DFT results

| formula | system | method | remark | result |
|---|---|---|---|---|
| Cl in place of one Mo atom 3.0 Å below the Mo(100) surface | - | rev-vdW-DF2 | this method missed its lab check on pure metals | incorporation energy of Cl in place of Mo (Cl supplied by gaseous HCl minus ½ H2, displaced atom going to crystalline Mo) 3.23 eV; impurity segregation energy, E(this site) − E(same site type 4.6 Å deep) -0.72 eV |
| stepped Ru(10-15) with one top-plane Ru atom replaced by Si | - | rev-vdW-DF2 | this method missed its lab check on pure metals | reaction energy ΔE for host + Si(s) → Si-substituted host + Ru(s) -2.12 eV; impurity segregation energy, E(this site) − E(same site type 3.9 Å deep) -1.73 eV |
| W substituting for one Al atom at a depth of 2.3 Å in Al-terminated θ-CuAl2(001) | - | rev-vdW-DF2 | this method missed its lab check on pure metals | reaction energy ΔE for host + W(s) → W-substituted host + Al(s) 1.48 eV; impurity segregation energy, E(this site) − E(same site type 4.7 Å deep) 0.24 eV |
| substitutional Si on the Ti site in amorphous Ti38B25N37 | averaged over sites | DFT-r2SCAN | not checked against measurements; a learned potential made the glass | E_sub with μ_Si and μ_Ti set to the bulk elements 3.18 eV |
| sulfur incorporated at one Si lattice site 3.2 Å beneath the Mo3Si(110) surface (Si-terminated) | - | BEEF-vdW on rescaled rev-vdW-DF2 geometries | the same calculation in rev-vdW-DF2 missed its lab check on pure metals | formation energy of substitutional S on the Si site relative to H2S(g) − H2(g) and Si(s) 2.45 eV |
| one P atom in Pd(111) (substitutional site, top surface layer) | - | rev-vdW-DF2 | this method missed its lab check on pure metals | E_subst for P replacing Pd, with μ(P) = E(PH3, gas) − (3/2)E(H2, gas) and μ(Pd) = E(solid Pd) per atom -1.98 eV; impurity segregation energy, E(this site) − E(same site type 4.5 Å deep) -0.70 eV |
| one S atom filling a single Mo vacancy 5.0 Å beneath the Si-terminated (112) facet of tetragonal-phase MoSi2 | S does not stay on-site when relaxed | RPBE on rescaled rev-vdW-DF2 geometries | the same calculation in rev-vdW-DF2 missed its lab check on pure metals | formation energy of substitutional S on the Mo site relative to H2S(g) − H2(g) and Mo(s) 5.13 eV |
| substitutional Au on the Ta site in amorphous Ta50C25N25 | averaged over sites | DFT-r2SCAN | not checked against measurements; a learned potential made the glass | E_sub with μ_Au and μ_Ta set to the bulk elements 2.68 eV |
| Mg_Cu defect 4.1 Å below the Cu(111) surface | - | RPBE on rescaled rev-vdW-DF2 geometries | the same calculation in rev-vdW-DF2 missed its lab check on pure metals | reaction energy ΔE for host + Mg(s) → Mg-substituted host + Cu(s) -0.09 eV |
| Al in place of one W atom 3.1 Å below the Si-terminated tetragonal WSi2(112) surface | - | BEEF-vdW on rescaled rev-vdW-DF2 geometries | the same calculation in rev-vdW-DF2 missed its lab check on pure metals | reaction energy ΔE for host + Al(s) → Al-substituted host + W(s) 2.03 eV; impurity segregation energy, E(this site) − E(same site type 5.1 Å deep) -0.21 eV |
| Sn in place of one Co atom 0.2 Å below the Al/Co-terminated CoAl(110) surface | Sn relaxes off the site | BEEF-vdW on rescaled rev-vdW-DF2 geometries | the same calculation in rev-vdW-DF2 missed its lab check on pure metals; metastable, as the impurity lies lower away from the site | substitution energy (Sn taken from solid α-Sn, Co returned to ferromagnetic solid Co) 0.10 eV; impurity segregation energy, E(this site) − E(same site type 4.1 Å deep) -3.94 eV |
| F in place of one Al atom 2.2 Å below the Al/Rh-terminated RhAl(110) surface | F relaxes off the site | r2SCAN+rVV10 on rescaled rev-vdW-DF2 geometries | the same calculation in rev-vdW-DF2 missed its lab check on pure metals | incorporation energy of F in place of Al (F supplied by gaseous HF minus ½ H2, displaced atom going to crystalline Al) 5.31 eV; impurity segregation energy, E(this site) − E(same site type 4.3 Å deep) 0.01 eV |
| substitutional Ni at the Ta site 0.8 Å below the Si-terminated TaSi2(10-12) surface | - | rev-vdW-DF2 | this method missed its lab check on pure metals | E_sub (Ni replacing Ta, vs. solid Ta and FM solid Ni) 0.77 eV; impurity segregation energy, E(this site) − E(same site type 4.2 Å deep) -1.57 eV |
| substitutional B at the Zr site 4.3 Å below the Si-terminated ZrSi2(021) surface | axes c < a < b, B relaxes off the site | RPBE on rescaled rev-vdW-DF2 geometries | the same calculation in rev-vdW-DF2 missed its lab check on pure metals; metastable, as a structure with a displaced host atom lies lower | E_subst for B replacing Zr, with μ(B) = E(BH3, gas) − (3/2)E(H2, gas) and μ(Zr) = E(solid Zr) per atom 4.16 eV |
| molybdenum incorporated at one Al lattice site 4.0 Å beneath the Al3Ti(110) surface (Al-terminated) | - | rev-vdW-DF2 | this method missed its lab check on pure metals | reaction energy ΔE for host + Mo(s) → Mo-substituted host + Al(s) 0.82 eV |
| substitutional Ga at the Nb site 0.7 Å below the Si-terminated NbSi2(10-12) surface | - | r2SCAN+rVV10 on rescaled rev-vdW-DF2 geometries | the same calculation in rev-vdW-DF2 missed its lab check on pure metals | E_subst for Ga replacing Nb, with μ(Ga) = E(GaH3, gas) − (3/2)E(H2, gas) and μ(Nb) = E(solid Nb) per atom 0.18 eV; impurity segregation energy, E(this site) − E(same site type 4.1 Å deep) -2.45 eV |